CHC* on Ru(10-15), 1.35 nm² cell | rev-vdW-DF2 (remark: at best metastable in rev-vdW-DF2) | mean energy of formation per adsorbate from CH4(g) and H2(g) at 10.3 per nm² 2.36 eV
α-cristobalite SiO2(101) slab bearing 4.9 NH2 per square nanometer of surface, band of the rock of NH2 bonded to Si (mixed with the motion of the slab's own bonds; Si-N stretch of NH2 bonded to Si; 9 modes per cell), 1.6 nm² cell | r2SCAN+rVV10 (remark: such values missed their lab check in r2SCAN+rVV10; one of several forms of this termination) | harmonic vibrational frequency of the band's lowest mode 908 cm-1 | maximum harmonic wavenumber among the band's modes 923 cm-1
MoCp(CO)2(NO) adsorbed on Mo(110) precovered with 9.1 NH per nm², 1.75 nm² cell | rev-vdW-DF2 (remark: this method missed its lab check on clean surfaces) | adsorption energy E_ads (negative = bound) -5.18 eV
clean TiN(100), reaction CHO2* → H* + CO2 at a full inhibitor layer of HCOOH (bound by HCOOH → CHO2* + ½ H2; 5.6 per nm²), 1.78 nm² cell | RPBE//r2SCAN+rVV10 (remark: r2SCAN+rVV10 missed its lab check on layers' densities and losses; a higher saddle may lie on the way) | reaction barrier 1.86 eV
Si(001)-(2×1)-F surface, reaction H2(g) + F* → H* + HF(g) (exchange with a surface group; the two bonds swap partners) at a surface Si atom, 2.36 nm² cell | r2SCAN+rVV10 (remark: not checked against measurements) | forward reaction barrier from the adsorbed state 2.05 eV | apparent activation energy (TS relative to the separated reactants) 1.98 eV | reverse activation barrier measured from the adsorbed final state 1.44 eV | overall activation energy, largest rise from any state to a later one, with desorption included 2.05 eV
corundum (alumina), Se(O) defect, net spin 1 μB at charge +3 and 0 μB at charge +2, in a metastable form at charge +3 and +2 | DD-r2SCAN (remark: one charge is never the lowest (negative U); such values missed their lab check) | vertical emission energy for recombination of a conduction band electron with the defect in charge state +3 4.15 eV | vertical optical ionization energy, electron to the conduction band, initial charge state +2 8.76 eV | classical (Franck-Condon) emission energy for radiative hole capture at charge +2 1.39 eV | vertical excitation energy from the VBM to the defect level, initial charge state +3 6.00 eV
CH3CH2CH* → CH3CH2C* + H* on the Al-terminated θ-CuAl2(001) surface | harmonic transition-state theory on optB88-vdW//rev-vdW-DF2 (remark: the same calculation in rev-vdW-DF2 missed its lab check on barriers; the surface itself rearranges) | log10 kf(200 °C) in s⁻¹ 0.7 | log10 kf(300 °C) in s⁻¹ 3.0 | log10 kf(400 °C) in s⁻¹ 4.6 | log10 of the reverse rate constant in s⁻¹ at 300 °C, per site at unit coverages 4.5
bare MgO(100), etch step *Mg + *OH + HBr(g) → *Mg-Br + H2O(g) (HBr turning OH into H2O; once the site has reacted with 1 HBr), 1.41 nm² cell | r2SCAN+rVV10 | zero-point energy correction to the barrier relative to the adsorbed reactant -0.05 eV | ZPE(TS) − ZPE(separated reactants) -0.03 eV | ΔZPE_ads (before reaction) 0.02 eV | vibrational zero-point energy of the separated products relative to that of the separated reactants 0.07 eV
Al [Fm-3m], interstitial H | r²SCAN | defect relaxation volume (216-site supercell) 4.5 Å^3 | nearest defect atom–Al distance 1.85 angstrom
the gas-phase dissociative ionization e⁻ + ZrF2(OH) → ZrF2 + OH⁺ + 2 e⁻ | B2GP-PLYP-D3(BJ)//ωB97X-D3(BJ) (remark: not checked against measurements; a ground state's spin is unsure) | thermochemical reaction threshold ΔE(0 K) 18.72 eV
amorphous-phase TiO2, reaction Ti-O + H2 → Ti-H + H-O of one molecule with one Ti-O bond, at one 1.83 Å bond picked for a low transition state, with the attacked Ti bonded to 6 O, and the leaving O to 2 Ti at an angle of 146° to the bond | r2SCAN on r2SCAN+rVV10 geometries (remark: the same calculation in r2SCAN+rVV10 missed its lab check on reaction energies; a learned potential made the glass; other bonds change too; the search is unsure in glasses with a metal; reducing the cations instead may be far more favourable; the attacked bond doesn't fully break) | reaction energy ΔE referenced to the isolated molecule and the bare glass, negative if favorable 0.91 eV
PtSi [Pnma], (111) surface, outer planes as cut: Si/Pt/Pt/Si at depths of 0.0/0.8/1.1/1.9 Å, axes: 5.7 × 3.6 × 6.0 Å | RPBE//rev-vdW-DF2 (remark: not checked against measurements; the surface reconstructs far from this termination) | surface energy 1.11 J m-2
the reaction Ni(Cp)* → Ni(cyclo[CCHCHCHCH])* + H* on Al/Ni-terminated NiAl(110) precovered with 1.8 Ni(Cp) per nm², 1.64 nm² cell | rev-vdW-DF2 (remark: this method puts whole depositions too far uphill) | reaction energy with each species adsorbed separately 0.85 eV
antipolar orthorhombic HfO2 (Pbca) with 12.5 cat.% La, 6.25 cat.% Ti and charge-compensating oxygen vacancies (3.12% of O sites), stress-free, one quasi-random Hf26La4Ti2O62 cell | r2SCAN+rVV10 (remark: not checked against measurements) | shortest axis of the pseudocubic unit cell 5.064 angstrom | pseudocubic lattice parameter bpc, with apc ≤ bpc ≤ cpc 5.145 angstrom | largest pseudocubic lattice parameter 5.244 angstrom
isolated system of one neutral titanium atom and one neutral cesium atom, lowest electronic state found, spin-unrestricted | scalar-relativistic r2SCAN | ⟨S^2⟩ at 0.7 Å separation 0.75 | ⟨S^2⟩ at 0.8 Å separation 0.75 | ⟨S^2⟩ at 0.9 Å separation 0.75 | ⟨S^2⟩ at 1 Å separation 3.76 | ⟨S^2⟩ at 1.1 Å separation 3.76 | ⟨S^2⟩ at 1.2 Å separation 8.76
c-indium oxide, Ni(i) defect | r²SCAN (remark: a lower state may be missing) | no. of unpaired electrons for defect charge +4 0.0 | no. of unpaired electrons for defect charge +3 1 | no. of unpaired electrons for defect charge +2 2 | μ_Ni in the PAW sphere at defect charge state q = +3 0.87 μ_B | μ_Ni in the PAW sphere at defect charge state q = +2 1.57 μ_B
ZnF2 in its bulk form [P42/mnm], etch reaction ZnF2(s) + TMEDA(g) → ZnF2(TMEDA)(g) (TMEDA = tetramethylethylenediamine) | HSE06-D3(BJ)//r2SCAN+rVV10 (remark: only r2SCAN+rVV10 has a lab check's verdict) | total reaction energy per atom removed 0.81 eV
amorphous In-Ga-Zn-O (In:Ga:Zn = 2:1:2), O atom (bonded to 1 In and 2 Ga; 3.84 Å from the defect) at interstitial H (charge -1; as a hydroxyl; nearest metals Ga at 2.5 Å, Ga at 2.6 Å, Zn at 2.7 Å, Zn at 2.7 Å and Zn at 3.0 Å) | r²SCAN (remark: not checked against measurements; a learned potential made the glass; it may ionize in a larger cell; metals trap two of the electrons, and in HSE06 such forms are almost never as stable as charge +1; includes a lasting rearrangement of the glass; without the cell's charged background, about 0.2 eV higher per unit of positive charge; with the core hole its sign may differ) | initial-state oxygen 1s core-electron binding energy minus its mean value in the film without defects 0.20 eV | initial-state O 1s core-level binding energy shift relative to the same atom in the defect-free structure 0.18 eV
beta-Si3N4 [P63/m], P on Si's site next to interstitial O, in its lowest form at each charge | HSE (remark: the pair may not be bound; not checked against measurements) | transition level ε(+/0) measured from the VBM 1.35 eV | dε(+1/0)/dP, referenced to the VBM -9 meV/GPa | shift per unit pressure of the (+1/0) trap depth measured from the conduction band edge, EC − ET 23 meV/GPa
Ir(111), with a quarter layer of O in fcc hollows (2×2), after adsorbing 7.9 Cl per nm², reaction HCl(g) → Cl(surface) + 1/2 H2(g), 1.02 nm² cell | rev-vdW-DF2//r2SCAN+rVV10 (remark: r2SCAN+rVV10 missed its lab check) | integral reaction energy at this coverage, averaged from zero coverage -0.32 eV
IrGe4 [P3121, trigonal], r2SCAN structure | r2SCAN + Boltzmann transport with a constant relaxation time (remark: this method missed its lab check on Hall coefficients for a constant mean free path; so anisotropic that a polycrystal's value can lie far from the mean) | low-field ordinary Hall constant at 295 K for a field applied along the a direction (positive if hole-like) 11.6 ×10⁻¹⁰ m³/C | low-field ordinary Hall coefficient RH at 295 K for B ∥ c 38.2 ×10⁻¹⁰ m³/C | direction-averaged ordinary low-field Hall coefficient RH at 295 K (negative for electrons) 20.5 ×10⁻¹⁰ m³/C
Hf⁺ + NH2 + 2e⁻ product channel in the electron ionization of gas-phase Hf(NH2) | B2GP-PLYP-D3(BJ)//ωB97X-D3(BJ) (remark: not checked against measurements; an atom's spin-orbit lowering may be too small) | thermochemical reaction threshold ΔE(0 K) 10.92 eV
equilibrium in water between reactants [MoO3(OH)]⁻ + H2O2 and products [MoO2(O2)(OH)]⁻ + H2O, ligand, in any protonation state: peroxide | PBE0-D3(BJ)/SMD//B3LYP-D4 with 12 explicit outer waters (remark: not checked against measurements, and ωB97M-V/SMD's mean absolute error on binding constants is 1.8 log units) | log K at 25 °C 2.7
amorphous In-Ga-Zn-O (In:Ga:Zn = 1:4:1), O atom (bonded to 2 In and 1 Ga; 3.56 Å from the defect) at an O vacancy (charge +2; the missing O was bonded to 2 In and 1 Ga; nearest metals Ga at 2.2 Å, In at 2.5 Å, In at 2.6 Å, Ga at 3.1 Å and In at 3.4 Å) | r²SCAN (remark: such values missed their lab check; a learned potential made the glass) | C_Q(¹⁷O) 4.92 MHz | electric field gradient asymmetry parameter 0.84